At the r2SCAN level, Si-site Ge paired with an O interstitial (Ge_Si–O_i) in alpha-quartz SiO2 in P3_221 (charge 0, atom: O with 1 O at 1.48 Å and 1 Si at 1.66 Å, part of the defect) shows a Bader charge of O (ground state) of -0.81 e and a change in the Bader charge of O (from the perfect crystal) of 0.82 e.